r²SCAN+rVV10 gives initially bare a-HfO2 with 0.8 HBr adsorbed per nm² (lateral cell area of 1.20 nm²) (remark: from a provisional projection; one patch of a glass that a learned potential made) an initial-state average ICOHP of the back bonds to Hf left unbroken, for surface O that gains 1 added H neighbours of -6.79 eV and an average O-Hf back-bond ICOHP after surface modification (unbroken bonds, surface O with 1 added H) of -4.24 eV.